PtTeSeS₃ (space group P1̄) by r²SCAN+rVV10 => mean interatomic distance between sulfur and its 3 nearest neighbouring atoms 2.553 Å
ZrTiTeSe2S (space group P2/m) by r²SCAN+D3(BJ) => mean interatomic distance between sulfur and its 3 nearest neighbouring atoms 2.472 Å, mean interatomic distance between tellurium and its 3 nearest neighbouring atoms 2.873 Å
Mo₃TeSSe₄ (space group Cm) by r²SCAN+D3(BJ) => mean interatomic distance between sulfur and its 3 nearest neighbouring atoms 2.407 Å, mean interatomic distance between tellurium and its 3 nearest neighbouring atoms 2.706 Å
PdNb₂S₆ (space group C2/m) by r²SCAN+D3(BJ) => mean interatomic distance between sulfur and its 3 nearest neighbouring atoms 2.467 Å
MnNiS₄ (space group C2/m) by rev-vdW-DF2 => mean interatomic distance between sulfur and its 3 nearest neighbouring atoms 2.291 Å
FeNb₂Te₃S₃ (space group Cm) by rVV10 => mean interatomic distance between sulfur and its 3 nearest neighbouring atoms 2.472 Å, mean interatomic distance between tellurium and its 3 nearest neighbouring atoms 2.835 Å
Sn₂PtSe₅S (space group Cm) by HSE06+D3 => mean interatomic distance between sulfur and its 3 nearest neighbouring atoms 2.467 Å, mean interatomic distance between selenium and its 3 nearest neighbouring atoms 2.634 Å
Hf₂SeS₃ (space group Pm) by r²SCAN+D3(BJ) => mean interatomic distance between sulfur and its 3 nearest neighbouring atoms 2.541 Å, mean interatomic distance between selenium and its 3 nearest neighbouring atoms 2.665 Å
ZrSnPtSeS₅ (space group Cm) by r²SCAN+rVV10 => mean interatomic distance between sulfur and its 3 nearest neighbouring atoms 2.531 Å, mean interatomic distance between selenium and its 3 nearest neighbouring atoms 2.570 Å
ZrTiSe₂S₂ (space group P2/m) by r²SCAN+D3(BJ) => mean interatomic distance between sulfur and its 3 nearest neighbouring atoms 2.513 Å
W3Se5S (space group Cm) by r²SCAN+D3(BJ) => mean interatomic distance between sulfur and its 3 nearest neighbouring atoms 2.404 Å, mean interatomic distance between selenium and its 3 nearest neighbouring atoms 2.531 Å
PtPdSeS3 (space group Cm) by r²SCAN+D3(BJ) => mean interatomic distance between sulfur and its 3 nearest neighbouring atoms 2.392 Å, mean interatomic distance between selenium and its 3 nearest neighbouring atoms 2.484 Å
Sb₂STe₂ (space group P2/m) by rev-vdW-DF2 => mean interatomic distance between sulfur and its 3 nearest neighbouring atoms 2.711 Å
Pt₅PdS₁₂ (space group C2/m) by r²SCAN+D3(BJ) => mean interatomic distance between sulfur and its 3 nearest neighbouring atoms 2.385 Å
Sn₃Ge₃S₄Te₂ (space group Cm) by PBEsol => mean interatomic distance between sulfur and its 3 nearest neighbouring atoms 2.626 Å